Computed values

FeP4, (110) film, about 9 Å thick, with As for the outermost P / HSE12 / E_vac − E_CBM: 3.80 eV
HfSbTe4 (C2/m), sheet, 2 layers / HSE06+D3(BJ) / DOS within ~0.2 eV of E_F: 0.321 states/eV per atom